Simulation summary

Compound & Space group & Method & κ_L along a at 300 K (BTE, r2SCAN) [W m⁻¹ K⁻¹] & b-axis κ_l at T = 300 K obtained by solving the BTE with the r²SCAN functional [W m⁻¹ K⁻¹] & c-axis κ_lat at 300 K from first-principles Boltzmann transport (r²SCAN) [W m⁻¹ K⁻¹] & Phonon MFP at 50% of cumulative κ_L at 300 K from the Boltzmann transport equation with r2SCAN [nm] & Mean κ_lat at 300 K with no phonon–isotope scattering (r2SCAN phonon BTE) [W m⁻¹ K⁻¹] & Relative weight of four-phonon processes in the scattering of heat-conducting phonons at 300 K (r2SCAN Boltzmann transport) [%] \\
\hline
CsDyS₂ & P6₃/mmc, no. 194 & r²SCAN & 4.36 & 4.36 & 2.26 & 25.0 & 3.68 & 11.0 \\